compound & symmetry & case & functional & remark & result \\
\hline
delta-MoN & P6_3mc & biaxially strained by -1% in the (0001) plane & PBE+rVV10L & - & density of states N(E) averaged over approximately E_F ± 0.4 eV 0.417 states/eV per atom \\
Ti2CN & R-3m & - & DFT-PBE & - & density of states N(E) averaged over approximately E_F ± 0.4 eV 0.320 states/eV per atom; total-energy difference E − E(ordered P-3m1) -19.17 meV atom⁻¹ \\
CsTe2O6 & Fd-3m & - & DFT (r2SCAN) & - & density of states N(E) averaged over approximately E_F ± 0.4 eV 0.059 states/eV per atom \\
ordered Co2Si0.25Ge0.75 & P-6m2 & - & DFT-PBEsol & doubtful: the average over energy may be far from the value at the Fermi level itself, and can even change the other way & density of states N(E) averaged over approximately E_F ± 0.4 eV 1.196 states/eV per atom \\